Simulation summary

a-InGaZnO (In:Ga:Zn = 3:2:1), Ga atom (bonded to 5 O; 3.76 Å from the defect) at interstitial H (charge -1; as a hydroxyl; nearest metals Zn at 2.4 Å, Zn at 2.6 Å, Ga at 2.7 Å, In at 2.7 Å and In at 3.0 Å) by LAK on r2SCAN geometries (remark: such values missed their lab check; a learned potential made the glass; metals trap two of the electrons, and in HSE06 such forms are almost never as stable as charge +1; includes a lasting rearrangement of the glass) → ⁷¹Ga quadrupole coupling constant (C_Q) 9.9 MHz
clean MgO(100), W atom (in F5W; bonded to 5 F, and to 2 O of the surface) of the adsorbed product of the step WF6 → WF5* + F*, θ = 0.71 nm⁻² by PBEsol ΔSCF on r2SCAN+rVV10 geometries (remark: its lab check passed, but had no case like this; its calibration, in a metal, may not carry over; the product may have lower forms; less sure, as electrons probably drifted into a level that the hole pulls down; less sure for a transition metal in a compound) → E$_{B}$(W 4f7/2) (adsorbate-free surface E$_{vac}$ = 0, calibrated to one experimental line) 40.46 eV
α-cristobalite SiO$_{2}$(101) surface with 4.9 single silanol groups per nm², O atom (in C2H3Cl2HfO2; bonded to C and Hf; one of 2 alike) of the adsorbed product of the step O-HfCl3* + AcOH → O-HfCl2(OAc)* + HCl (earlier: HfCl4 binds at O-H and loses Cl as HCl), θ = 0.61 nm⁻² by HSE06 ΔSCF on r2SCAN+rVV10 geometries (remark: its lab check passed, but had no case like this; the product may have lower forms) → E$_{B}$(O 1s) (adsorbate-free surface E$_{vac}$ = 0, calibrated to one experimental line) 538.23 eV, oxygen 1s core-electron binding energy shift (ΔCEBE) from the same level in the substrate 0.27 eV
InAl3P4 (P-43m), B on P's site, an ordered alloy by hybrid DFT (HSE06) (remark: a charge may not be stable; the host's gap may be too narrow) → (1+/0) thermodynamic transition level above the valence band edge 0.06 eV, (1+/0) thermodynamic transition level below the conduction band edge 2.34 eV